First-principles data

We ran r2SCAN on BeCaBaSb$_{2}$ [No. 36] (pressurized to 1 GPa) (remark: without LO-TO splitting) and found that its highest Γ-point phonon frequency is 369 cm-1.